Computed values

ωB97M-V with measured sublimation enthalpies run on reaction MoOCl4(g) + 2 chd(g) → Mo(s) + 2 C6H6(g) + 1/2 O2(g) + 4 HCl(g), chd: 1,3-cyclohexadiene (remark: this method missed its lab check) finished: reaction enthalpy at 298 K = 0.72 eV
transition-state theory on ωB97M(2)//PBE0-D3(BJ) run on gas-phase reaction Ta(OtBu)5 + H2O → Ta(OH)(OtBu)4 + tBuOH (remark: not checked against measurements; the saddle lies below the separated products; the reactants first form a complex; the barrier from the reactants' complex may be much higher) finished: log10 of the rate per molecule in s⁻¹ under 100 Pa of the co-reactant (200 °C) = 3.6, log10 of the rate per molecule in s⁻¹ under 100 Pa of the co-reactant (300 °C) = 3.3, log10 of the rate per molecule in s⁻¹ under 100 Pa of the co-reactant (400 °C) = 3.1
HSE06 run on CuAu-type In₀.₅Ga₀.₅As, Hᵢ-V(In) pair, alloy with ordered site occupancies, energetically preferred defect structure taken separately for each charge (remark: not checked against measurements) finished: relaxation volume (charge 0) = -22.5 Å³, slope of the formation energy with tensile biaxial strain in the (001) plane (charge 0) = 230 meV/%, slope of the formation energy with tensile strain under uniaxial stress along [100] of the tetragonal cell (charge 0, minimum over orientations) = 23 meV/%, slope of the formation energy with tensile strain under uniaxial stress along [100] of the tetragonal cell (charge 0, maximum over orientations) = 202 meV/%
transition-state theory on r2SCAN-D4//PBE0-D3(BJ) with Lindemann falloff run on gas-phase reaction Ta(CH3)3Cl2 → Ta(CH2)(CH3)Cl2 + CH4 (remark: the same calculation in ωB97M-V missed its lab check on main-group rates) finished: log10 of the rate constant in s⁻¹ (300 °C, in 100 Pa of N2) = -0.5
harmonic transition-state theory on r2SCAN+rVV10//rev-vdW-DF2 run on Ti(CH₃)I₃(ads) → TiI₃(ads) + CH₃(ads) on Al₃Ti(110) with Al termination (remark: the same calculation in rev-vdW-DF2 missed its lab check on barriers; may include the slab's own magnetism) finished: log10 of the forward rate constant in s⁻¹ (200 °C) = 10.0, log10 of the forward rate constant in s⁻¹ (300 °C) = 10.6, log10 of the forward rate constant in s⁻¹ (400 °C) = 11.1, log10 of the backward rate constant in s⁻¹ (300 °C, per site at unit coverages) = 10.1
r2SCAN+rVV10 run on layered hexagonal AlN doped with 4.17 cat% Y, held flat, zero stress, one Al₄₆Y₂N₄₈ special quasirandom structure (SQS) (remark: not checked against measurements) finished: lattice constant a = 3.319 Å, lattice constant c = 4.189 Å
ωB97X-D3(BJ) run on product complex of the gas-phase protolysis MoH2Cp2 + N2H4 → MoH2(NH2NH)Cp + CpH, calculated as a singlet finished: entropy at 298 K and 1 bar relative to the separated reactants = -173.2 J/(mol K), total Hirshfeld charge on the first reactant's atoms = -0.05 e
r2SCAN ΔSCF on r2SCAN+rVV10 geometries run on CH₃-terminated amorphous SiO₂ (4.1 Si-CH₃ nm⁻²), C atom (in C5H2F6O2; bonded to 2 C and O) of reacted hexafluoroacetylacetone (enol) (turned into C6H5F6O2 (with CH3 from the slab, on Si)), surface coverage 0.69 nm⁻² (remark: its lab check passed, but had no case like this; one small patch, and a learned potential made the glass; other products may be lower) finished: core-level C 1s binding energy (from the vacuum level of the adsorbate-free surface, calibrated to one measured line) = 292.04 eV
rev-vdW-DF2 run on As in place of one Cu atom 5.4 Å below the Cu(100) surface finished: height of As above the clean surface's top atoms = -5.32 Å, displacement of As from the lattice site = 0.03 Å, distance from As to the nearest Cu = 2.58 Å, Bader charge of As = -0.24 e, largest displacement of a host atom = 0.09 Å
r²SCAN run on Si [Fd-3m], in shear on (111) along [11-2], other stresses relaxed finished: strain energy (at 1.4% shear strain) = 0.7 meV/atom, strain energy (at 3.5% shear strain) = 4.5 meV/atom, strain energy (at 7% shear strain) = 17.7 meV/atom, strain energy (at 10.5% shear strain) = 38.4 meV/atom, strain energy (at 14% shear strain) = 65.5 meV/atom, strain energy (at 17.5% shear strain) = 97.3 meV/atom
r2SCAN+rVV10 run on self-supporting (001)-cut sheet of tetragonal anatase (I41/amd) TiO₂ made up of 6 layers of cations, (2×2) surface cell, 3 × (O → NH) substitution per face per 57 Å² (remark: not checked against measurements) finished: mean bond length of N bound to 3 cations (inside the film) = 1.88 Å, mean Bader charge of N bound to 3 cations (inside the film) = -1.32 e
B3LYP-D4/C-PCM with no outer waters run on aqueous species Ce(HO₂)(OH)(H₂O)₅⁺, distorted dodecahedral, doublet, ligand bound by 1 O and 1 OH, protonated at coordinated O; ligand, in any protonation state: peroxide finished: O-H bond length of the most positive H = 0.971 Å, zero-point energy = 377.2 kJ/mol, coordination number of Ce = 8
ωB97X-D3(BJ) run on gaseous WF2(NH2)⁻, triplet, anion of: amidodifluorotungsten finished: zero-point energy = 0.764 eV, lowest harmonic wavenumber = 128 cm-1, highest harmonic wavenumber = 3607 cm-1
transition-state theory on r2SCAN+rVV10 run on bare C54-phase TiSi₂(001), trimethoxy(propyl)silane adsorbed, supercell area of 1.57 nm² (remark: not checked against measurements; a lower, reacted state exists; includes a rearrangement of the surface; the slab has a lower form) finished: Arrhenius activation energy of molecular desorption (250 °C) = 2.17 eV, log10 of the prefactor of molecular desorption in s⁻¹ (250 °C) = 21.1, log10 of the rate constant of molecular desorption in s⁻¹ (150 °C) = -4.7, log10 of the rate constant of molecular desorption in s⁻¹ (250 °C) = 0.2, log10 of the rate constant of molecular desorption in s⁻¹ (350 °C) = 3.6, log10 of the rate constant of molecular desorption in s⁻¹ (450 °C) = 6.0
r²SCAN run on amorphous indium-gallium oxide (3:1 In:Ga), O atom (bonded to 3 In; to 4 In without the defect; 3.50 Å from the defect) at interstitial H (charge +1; as a hydroxyl; nearest metals In at 2.7 Å, In at 2.8 Å, In at 2.8 Å, In at 3.0 Å and In at 3.0 Å) (remark: not checked against measurements; a learned potential made the glass; includes a lasting rearrangement of the glass; without the cell's charged background, about 0.2 eV higher per unit of positive charge; with the core hole its sign may differ) finished: initial-state O 1s binding-energy shift (relative to its element's mean in the defect-free film) = -0.20 eV, initial-state O 1s binding-energy shift (relative to the same atom without the defect) = 0.08 eV
optB88-vdW//rev-vdW-DF2 run on surface-bound C₂H₄ on the (111) facet of rhodium, A = 1.01 nm² finished: mean adsorption energy per adsorbate (negative if bound) (1.0 per nm²) = -1.23 eV, mean adsorption energy per adsorbate (negative if bound) (2.0 per nm²) = -1.21 eV, mean adsorption energy per adsorbate (negative if bound) (3.0 per nm²) = -1.18 eV, mean adsorption energy per adsorbate (negative if bound) (4.0 per nm²) = -1.17 eV, mean adsorption energy per adsorbate (negative if bound) (5.0 per nm²) = -1.11 eV, mean adsorption energy per adsorbate (negative if bound) (6.0 per nm²) = -0.95 eV